1. gaseous HfCl(NMe2)3, name: chlorotris(dimethylamido)hafnium: binary-encounter-Bethe (BEB) theory on G0W0 levels//ωB97X-D3(BJ) (remark: not checked against measurements) peak total electron-impact ionisation cross-section 34.4 Å², energy of the electron-impact ionisation cross-section maximum 72 eV
2. free-standing (110)-cut membrane of rutile-structured TiO₂ (P42/mnm) comprising 6 cationic layers, 2x1 cell, bare film, Al-doped at 1 Ti sites with 1 interstitial H, cell area 38 Å², dopants in the 2nd cation layer: r2SCAN+rVV10 (remark: not checked against measurements) mean doping-induced bond-vector change in cation layer 1 from the dopant-side face 0.04 Å, mean doping-induced bond-vector change in cation layer 2 from the dopant-side face 0.15 Å, mean doping-induced bond-vector change in cation layer 3 from the dopant-side face 0.08 Å, mean doping-induced bond-vector change in cation layer 4 from the dopant-side face 0.03 Å, mean doping-induced bond-vector change in cation layer 5 from the dopant-side face 0.01 Å, mean doping-induced bond-vector change in cation layer 6 from the dopant-side face 0.01 Å